Computed values

At the r2SCAN on r2SCAN+rVV10 geometries level, reacted Hf(NEtMe)4 (turned into C12H34HfN4 (with H2 from the slab, on O)) on SiO2(101) (α-cristobalite, single SiOH: 4.9 nm⁻²) (coverage 0.61 per nm²) (remark: other products may be lower) shows a ΔE_vac (adsorbate-covered minus adsorbate-free surface) of -1.44 eV.